Within LDA, Mn_Cr in TaCr2 (No. 227) (site fraction 1/16) (remark: doubtful: it includes the strain energy of another functional's geometry) is found to have a substitutional energy of -0.16 eV.
Within r2SCAN, Si_Se in zinc-blende ZnSe (No. 216) (site fraction 1/16) is found to have a substitutional energy of 4.50 eV.
Si substituting for As in Al4P3As (P3m1) (1 in 4) was studied in r²SCAN+rVV10 (remark: doubtful: it includes the strain energy of another functional's geometry), where its substitutional energy equals 2.36 eV.
Within r2SCAN, Y substituting for Hf in Hf2CSn (R-3m) (1 in 14) is found to have a substitutional energy of -0.05 eV.
In_Pt (site 1 of 2) in SnPt3Se8 (No. 164) (site fraction 1/9) was studied in optB88-vdW (remark: doubtful: it includes the strain energy of another functional's geometry), where its substitutional energy equals -0.08 eV.
Within r2SCAN, Cl_Se in 2H-NbSe2 (site fraction 1/16) (remark: doubtful: it includes the strain energy of another functional's geometry) is found to have a substitutional energy of -1.11 eV.
Cu_Ti (12-fold site) in Ti5Te4 (No. 87) (site fraction 1/15) was studied in SevenNet-0 (machine-learned potential), where its substitutional energy equals 0.75 eV.
Nb substituting for Zr (next to 6 Se) in Zr2TiS2Se4 (P3m1) (1 in 8) was studied in mBEEF (remark: doubtful: it includes the strain energy of another functional's geometry), where its substitutional energy equals 2.20 eV.
N_S (site 1 of 4) in 6R-TaS2 (site fraction 1/16) was studied in PET-OMat-S (machine-learned potential) (remark: doubtful: it includes the strain energy of another functional's geometry), where its substitutional energy equals 0.24 eV.
Within PBEsol, O_C (next to 4 Hf and 2 Zr) in ordered Hf0.4Zr0.6C (No. 12) (site fraction 1/15) is found to have a substitutional energy of -4.29 eV.
Ba_Rb in RbAuC2 (No. 123) (site fraction 1/8) was studied in r²SCAN+SOC, where its substitutional energy equals -1.04 eV.
Zr substituting for Nb (site 1 of 3) in TiNb7 (I4/mmm) (1 in 28) was studied in PET-MAD-S 1.6 (machine-learned potential), where its substitutional energy equals 0.37 eV.
Within HSE06, P_N (next to 1 Ge, 1 Hf and 2 Si) in HfGe3Si2N8 (No. 12) (site fraction 1/16) (remark: doubtful: it includes the strain energy of another functional's geometry) is found to have a substitutional energy of 3.45 eV.
Within r2SCAN, Fe substituting for Sn in BaAg2SnSe3Te (P1) (1 in 4) (remark: doubtful) is found to have a substitutional energy of 0.78 eV.
Within HSE06, Al_Cd (3-fold site) in Cd3Tl2Sb3 (No. 2) (site fraction 1/12) (remark: doubtful: it includes the strain energy of another functional's geometry) is found to have a substitutional energy of 0.58 eV.
Re_Sr in infinite-layer SrCuO2 (site fraction 1/8) was studied in HSE06 (remark: doubtful: it includes the strain energy of another functional's geometry), where its substitutional energy equals 4.21 eV.